First-principles data

clean Pt(111) single-crystal surface, ordered monolayer of the phosphonic acid C6H7O3P (R-PO(OH)2 → RPO3* + H2, R = phenyl), packing density 5 molecules/nm², 2 per supercell by rev-vdW-DF2 => average number of bonds formed with the substrate 3 per molecule, mean molecule–substrate oxygen–platinum bond distance 2.07 Å
trigonal silica in P3$_{1}$21, (10$\bar{1}$0)-oriented surface, α-quartz structure, 17.0 Å slab, relaxed in the 1×1 cell, a corrugated cut whose sides interlock by 1.15 Å, with O outermost on both sides, on one of the slab's two faces, for the Si atom 0.77 Å below the outermost atom by r2SCAN (remark: the slab may have begun to change phase, so it may depend on the thickness; may depend on the slab's thickness) => out-of-plane displacement Δz from the bulk site (positive outward) 0.91 Å, displacement parallel to the surface from the ideal bulk site 1.04 Å, Bader charge 3.08 e, shortest Si-O interatomic distance 1.512 Å
H2O2 adsorbed on bare β-Si3N4(0001), coverage 0.67 per nm², intact by r²SCAN+rVV10 (remark: not checked against measurements; the surface is metastable, as it has a lower form; at best metastable, as a reacted form is lower in r2SCAN+rVV10) => adsorption energy, negative when adsorption is favourable -2.05 eV
the aqueous cleavage of the Si-O bond of SiF3-OSiH3 (a cluster model of SiO2) by HF2⁻, 4 further explicit waters, etchant at 1 mol/L, an alternative to the lowest path found, associative path by ωB97M-V/C-PCM//B3LYP-D4 (remark: this method missed its lab check) => Gibbs free energy barrier at 25 °C (largest rise from the reactants or any preceding minimum) 29.8 kJ mol⁻¹